TM gives neutral Mo_Se (site 7 of 8) in MoWTa2Se8 (P1) (supercell of 24 atoms) an electronic density of states near the Fermi level (within about 0.4 eV) of 0.353 states/eV per atom.
PET-OMAD-S (machine-learned potential) gives a neutral Lu vacancy in LuAg4 (C2/m) (30-atom cell, Ag-rich) a defect formation energy of 1.35 eV.
r2SCAN predicts that a neutral H interstitial in Sc2Te (I4/mmm) (30-atom cell, Sc-rich) has a defect formation energy of -0.76 eV.
PBEsol predicts that the (010) InCa2 surface (Pnma) (10.6 Å thin film) has a γ_surf of 0.73 J m-2.
PBEsol predicts that neutral Va_Sc (9-fold site) in Co2Sc5As (Fmmm) (vs. pure elements, 32 atoms/cell) has a defect formation energy of 1.79 eV.
optB88-vdW predicts that AlZr2Si2 (C2/c) (remark: doubtful: it includes the strain energy of another functional's geometry) has a formation enthalpy of -0.68 eV per atom.
PBEsol predicts that the (100) SnHgTl2Te4 surface (I-42m) (12.6 Å thin film) has an IP of 5.02 eV.
HSE06 predicts that the (100) In2AgAsSe2 surface (I-4m2) (10.7 Å thin film) has an EA of 4.61 eV.
r2SCAN gives Ca10H10BrCl19 (P1) a calculated maximum gap around the Fermi energy of 6.204 eV and a calculated energy gap between occupied and unoccupied states of 6.204 eV.
AM05 gives neutral Va_Cu (next to 6 Cu and 6 Zn) in Zn4Cu7Ni (P-1) (vs. pure elements, 24 atoms/cell) (remark: doubtful: it includes the strain energy of another functional's geometry) a defect formation energy of 1.48 eV.
PBEsol gives the (001) surface of CaLaCuTe3 (P21/m) (9.6 Å film) an EA of 3.83 eV.
SevenNet-0 (machine-learned potential) gives RhCa2N2 (I4/mmm) a second-order elastic constant C44 of 23.18 GPa, a VRH Poisson's ratio of 0.287, a longitudinal wave velocity of the polycrystalline aggregate of 4.774 km/s, a vt (polycrystal) of 2.608 km/s and a Debye temperature ΘD from the average sound velocity of 342.1 K.
HSEsol gives the (100) perovskite HfCaS3 surface (7.0 Å thin film) a calculated direct gap Eg,dir of 2.892 eV.
HSE06 gives RuNiCo6Rh4 (P-1) (remark: doubtful) a formation enthalpy of -0.15 eV per atom.
PBEsol predicts that Na_Pd in CsCl-type AlPd (substitution level 1/16) has an energy of substitution of 2.84 eV.
HISS+SOC predicts that the (110) surface of Y2SbTe (P4/mmm) (12.2 Å film) has a calculated band-gap energy of 0.00 eV.
r²SCAN+rVV10 gives the (100) Cu2AgNi surface (I4/mmm) (7.5 Å thin film) a γ_surf of 1.89 J m-2.
LDA+U predicts that the (001) surface of FeNb2O6 (C2/m) (11.9 Å film) has an EA of 3.15 eV.
r2SCAN predicts that a neutral Al vacancy (next to 5 Al, 1 Cu and 4 Pt) in Pt2CuAl3 (P-4m2) (24-atom cell) has an average displacement of first-nearest-neighbor atoms away from the defect site of -0.009 Å and a maximum host-atom displacement Δr_max of 0.067 Å.
HSEsol+SOC predicts that the (010) surface of BaHOBr (Pnma) (8.6 Å film) has a calculated band-gap energy of 5.25 eV.
r²SCAN+rVV10 predicts that the (110) Ga3NiCo2 surface (P4/mmm) (3.9 Å thin film) has a WF of 4.63 eV.
r2SCAN predicts that Ga6As3P2Sb (Cm) has an energy relative to the composition-weighted average of Ga6P5Sb and Ga6As5Sb in their Cm forms of 16.80 meV/atom.
HSE06 gives KScSe2 (P-3m1) a calculated direct gap Eg,dir of 2.824 eV.
r2SCAN predicts that the (110) GaRuZrSc surface (P4mm) (4.6 Å thin film) has a calculated band-gap energy of 0.00 eV.
r²SCAN0 predicts that Zr_Fe in α-FeBiO3 (substitution level 1/8) has a calculated energy gap between occupied and unoccupied states of 1.833 eV, a total magnetic moment per cell of 4 μB and a max. atomic spin moment ms of 4.174 μB.
r2SCAN gives the (10-10) InPt2Ca surface (P63/mmc) (3.9 Å thin film) (remark: doubtful) an electronic density of states near the Fermi level (within about 0.2 eV) of 0.572 states/eV per atom.
r2SCAN predicts that MoTi4N4 (I4/m) has a formation enthalpy of -1.64 eV per atom.
HSE06 gives the (110) surface of TaPt2 (I4/mmm) (11.9 Å film) (remark: doubtful: it includes the strain energy of another functional's geometry) a γ_surf of 2.01 J m-2.
vdW-DF-cx gives a neutral Sn-on-Ir antisite (site 1 of 3) in La2Ir4Sn3Ge (P-4m2) (30-atom cell, from the pure elements) (remark: doubtful: it includes the strain energy of another functional's geometry) a defect formation energy of 0.93 eV.
r2SCAN predicts that In3FeSc3Ge2 (P31m) has a unit-cell parameter a of 7.061 Å and a cell parameter along the c axis of 4.042 Å.
As measured, CaH4SeO6 (C2/c) has a formation enthalpy of -407.9 kcal/mol, or -1.474 eV/atom (298 K). r2SCAN gives CaH4SeO6 (C2/c) a formation enthalpy of -1.45 eV per atom.
PBEsol predicts that neutral Va_Mg in MgRb2Cl2Br2 (I4/mmm) (vs. pure elements, 35 atoms/cell) has a defect formation energy of 7.06 eV.